DFT results

Task: estimate the harmonic transition-state theory on rev-vdW-DF2 result for the reaction Si2Cl6* → 2 SiCl3* on Co/Si-terminated CoSi(100) precovered with 2.6 acac per nm² (1.56 nm² cell, acac: acetylacetonate) (remark: this method missed its lab check on clean surfaces' barriers; a lower path, on which other bonds change too, may exist; may be too fast, as any rise to the separated fragments isn't counted).
Answer: log10(k1/s⁻¹), forward step, T = 200 °C -11.9, log10(k1/s⁻¹), forward step, T = 300 °C -7.8, log10(k1/s⁻¹), forward step, T = 400 °C -4.9 and log10 of the reactive uptake coefficient at 300 °C, excluding site blocking by the layer -20.6

Q: What does RPBE give for an isolated Ni atom adsorbed at the B-type ledge of Pt(111) (triangular microfacet geometry) (remark: the same calculation in r2SCAN+rVV10 missed its lab check on metal adatoms; the program warned about an electronic state)?
A: The step-foot adsorption energy, E_ads = E(slab+atom) − E(slab) − E(atom) is -3.769 eV.

Task: estimate the hybrid DFT (HSE06) result for a C vacancy with added 3 H near the interface of nitrided SiO2 on the polar faces of 4H-SiC (3.8 Å into the 4H-SiC from interface 1, the Si face, (0001), of 4H-SiC against nitrided SiO2) (remark: one site in one model; not checked against measurements).
Answer: binding energy (positive if bound) relative to 3 separate atoms of interstitial H 4.9 Å into the 4H-SiC (Fermi level at the VBM of 4H-SiC) 1.21 eV, binding energy (positive if bound) relative to 3 separate atoms of interstitial H 4.9 Å into the 4H-SiC (Fermi level at mid-gap of 4H-SiC) 7.14 eV and binding energy (positive if bound) relative to 3 separate atoms of interstitial H 4.9 Å into the 4H-SiC (Fermi level at the CBM of 4H-SiC) 2.75 eV

Task: estimate the DFT (r2SCAN) result for a Ga atom (with a share of the trapped electrons; neighbours O at 1.89, 1.90 and 1.92 Å; nearest metal In at 2.66 Å; 1.52 Å from the defect) at an O vacancy (charge 0; the missing O was bonded to 1 In and 2 Ga; nearest metals Ga at 1.5 Å, In at 1.8 Å, Ga at 2.3 Å, Ga at 3.2 Å and Ga at 3.4 Å) in a-InGaO (In:Ga = 1:5) (remark: not checked against measurements; a learned potential made the glass; with the core hole its sign may differ).
Answer: initial-state Ga 1s binding energy relative to the average for gallium in the defect-free film 0.20 eV and initial-state chemical shift of the Ga 1s XPS binding energy from the same atom's defect-free value 0.15 eV

Task: estimate the r²SCAN+rVV10 result for the band of the antisymmetric Mo-Cl stretch of Cl bonded to Mo (one mode per cell) at the reacting site after the step O-H* + MoCl5 → O-MoCl4* + HCl on α-cristobalite SiO2(101) surface with 4.9 single silanol groups per nm² (supercell cross-section 1.6 nm²) (remark: not checked against measurements; the product may have lower forms; less sure, as it couples to atoms that were held).
Answer: IIR per cell (E ⊥ surface) 1.1 km/mol

Q: What does rev-vdW-DF2 give for an ordered monolayer of the alkyne C20H38 (R-C≡CH → RCC* + ½ H2, R = octadecyl) on Ag(111) (clean surface) (coverage 3.97 molecules nm⁻², 2 per surface cell) (remark: this kind of calculation missed its lab check; such tilts were far too large)?
A: The average inclination of the tails to the substrate normal is 47.5 °.

Q: What does DFT (r2SCAN) give for iridium diffusion by exchange with a vacancy in NTi (space group Fm-3m, #225) (substituting for Ti, as a complex with a vacant Ti site) (remark: this method missed its lab check)?
A: The activation energy for diffusion with a frozen-in vacancy concentration is 3.42 eV.

Task: estimate the HISS result for Fe_i in α-Al2O3 (M_tot = 1 μ_B at q = +3, M_tot = 0 μ_B at q = +2) (remark: the spin is unsure; this method missed its lab check).
Answer: (3+/2+) thermodynamic transition level above the valence band edge 2.37 eV and (3+/2+) thermodynamic transition level below the conduction band edge 7.08 eV